DFT results

Hf on In's site with added H near the interface of amorphous HfO2 on amorphous In2O3 (3.0 Å into the amorphous In2O3 from interface 1) was studied in TASK (remark: one site in one model; a metastable level in HSE06; the glass itself may hold the carrier; includes a wider rearrangement of the stack; the same calculation in HSE06 missed its lab check), where its E(+4/+3) − EV, with EV of amorphous In2O3 equals 1.20 eV.